Task: estimate the LDA result for AgTaO3 (Pm-3m) (-2% biaxial strain in the (001) plane).
Answer: frequency of the lowest Γ-point optical mode (negative values denote imaginary frequencies) -141.9 cm⁻¹

Task: estimate the PBEsol result for In$_{2}$GaAs$_{3}$ (P3m1, trigonal).
Answer: frequency of the lowest Γ-point optical mode (negative values denote imaginary frequencies) 38.59 cm⁻¹

Q: What does PBE give for Cd$_{2}$HgZnSe$_{4}$ (P3m1, trigonal)?
A: The frequency of the lowest Γ-point optical mode (negative values denote imaginary frequencies) is 22.17 cm⁻¹.

Q: What does MACE-MPA-0 (machine-learned potential) give for CuCrWS4 (P2/m)?
A: The frequency of the lowest Γ-point optical mode (negative values denote imaginary frequencies) is -111.7 cm⁻¹.

Q: What does MACE-MPA-0 (machine-learned potential) give for Rb$_{2}$Ca$_{2}$AsSb (P4mm, tetragonal)?
A: The frequency of the lowest Γ-point optical mode (negative values denote imaginary frequencies) is 49.39 cm⁻¹.

Q: What does MACE-MPA-0+D3(BJ) (machine-learned potential) give for B20 RuGe (P2$_{1}$3, cubic) (+1.5% biaxial strain parallel to (001))?
A: The frequency of the lowest Γ-point optical mode (negative values denote imaginary frequencies) is 119.2 cm⁻¹.

Q: What does PET-OMAD-S (machine-learned potential) give for orthorhombic tridymite (SiO$_{2}$) (C222$_{1}$, orthorhombic) (+1% biaxial strain parallel to (001))?
A: The frequency of the lowest Γ-point optical mode (negative values denote imaginary frequencies) is 42.95 cm⁻¹.

Task: estimate the PET-OMat-S (machine-learned potential) result for CuPt-ordered In$_{0.5}$Ga$_{0.5}$Sb (+1.5% biaxial strain parallel to (0001)).
Answer: frequency of the lowest Γ-point optical mode (negative values denote imaginary frequencies) 30.57 cm⁻¹